Computed values

When RuFeCaO4 (space group P21/m) is calculated with r2SCAN+U, the V/N is 10.8 A^3/atom.
We ran r2SCAN on PtRh2La3 (space group R-3) and found that its formation energy from the elements is -0.96 eV atom⁻¹.